DFT results

* α-cristobalite SiO2(101) with 4.9 single silanols per nm², C atom (in C5CrO5; bonded to O and Cr; C-O 1.15 Å, C-Cr 1.89 Å; one of 4 alike) of the adsorbed product of the step Cr(CO)6 → Cr(CO)5* + CO, coverage 0.61 per nm²: PBEsol ΔSCF on r2SCAN+rVV10 geometries (remark: its lab check passed, but had no case like this; the product may have lower forms; less sure, as electrons probably drifted into a level that the hole pulls down) BE(C 1s) relative to E_vac of the surface prior to adsorption (single-line experimental calibration) 292.34 eV
* Si, substitutional W dopant (WSi), q = -1, 1 unpaired spin, defect density 1e20 cm⁻³, without phonon-carrier scattering: HSE06 (partly with r2SCAN force constants) + T-matrix and Boltzmann transport (remark: the same calculation in r2SCAN missed its lab check on dopants that give free carriers; leaves out scattering by the defect's spin or reorientation; from a small supercell, whose images affect the defect strongly; the force constants are rough) average rate of phonon scattering by defects at 1 THz 1.3 ns⁻¹, average rate of phonon scattering by defects at 1.5 THz 12 ns⁻¹, average rate of phonon scattering by defects at 2 THz 220 ns⁻¹, average rate of phonon scattering by defects at 3 THz 110 ns⁻¹, average rate of phonon scattering by defects at 4 THz 150 ns⁻¹, average rate of phonon scattering by defects at 6 THz 110 ns⁻¹
* Al(111) (clean surface), O atom (bonded to 3 Al of the surface) of reacted RuO4 (split into O3Ru (on Al) and O (on Al)), coverage = 0.91/nm2: r2SCAN on r2SCAN+rVV10 geometries (remark: other products may be lower) Bader charge on O in the ground state -1.75 e, Bader charge on core-ionised O, counting the hole's positive charge -1.07 e, Bader electrons gained by the adsorbate upon core-hole creation (overestimates the charge transfer) 0.43
* SiH3SiH2 adsorbed on the Si-terminated Mo3Si(110) surface precovered with 14.8 Si atoms/nm², cell cross-section 1.35 nm^2: r2SCAN+rVV10//rev-vdW-DF2 (remark: the same calculation in rev-vdW-DF2 missed its lab check on clean surfaces; an adsorbate has partly split; the layer has a lower arrangement that the search missed) change in E_ads with respect to the pristine surface (positive = less strongly bound) 1.42 eV
* GaN, pair made of substitutional Al on the Ga site and substitutional Ca on the Ga site (AlGa–CaGa), charge +1, spin 1, about C1 symmetry, nucleus: Al with 4 N at 1.85 to 1.91 Å, part of the defect, 4.0 Å from the atom with the most spin: DD-PBE0 on HSE06 geometries aluminum-27 nuclear quadrupole coupling eQV_zz/h 3.23 MHz, net spin within the atom's Voronoi cell -0.001 electrons
* amorphous In-Ga-Zn oxide (In:Ga:Zn = 5:1:6), Zn atom (bonded to 4 O; 3.66 Å from the defect) at an O vacancy with one H 2.5 Å away (charge -1; as H on metal; the missing O was bonded to 3 In; the metals nearest to the vacant site are In at 1.9 Å, In at 2.2 Å, In at 2.4 Å, In at 2.5 Å and Ga at 3.6 Å): DFT (r2SCAN) (remark: such values missed their lab check; a learned potential made the glass; it may ionize in a larger cell; metals trap two of the electrons, and in HSE06 such forms are almost never as stable as charge +1; includes a lasting rearrangement of the glass) ⁶⁷Zn quadrupole coupling constant (C_Q) 14.5 MHz, EFG tensor asymmetry 0.86
* aqueous [Ga(C3H4N2)3(H2O)3]³⁺, octahedral, singlet, ligand bound by 3 ring N, protonated at ring N ×3; ligand, in any protonation state: imidazole: ωB97M-V/SMD//B3LYP-D4 with 12 explicit outer waters net intrinsic atomic orbital charge of the outer-sphere water molecules 0.68 e
* amorphous InZnO_x (In/Zn = 1/3), In atom (bonded to 5 O; 3.13 Å from the defect) at an O vacancy holding one H (charge -1; as H on metal; the missing O was bonded to 1 In and 3 Zn; nearest metals Zn at 1.9 Å, Zn at 2.0 Å, Zn at 2.1 Å, In at 2.2 Å and Zn at 3.1 Å): LAK on r2SCAN geometries (remark: such values missed their lab check, which had only other elements; a learned potential made the glass; it may ionize in a larger cell; metals trap two of the electrons, and in HSE06 such forms are almost never as stable as charge +1) ¹¹⁵In NMR quadrupolar coupling parameter C_Q 246 MHz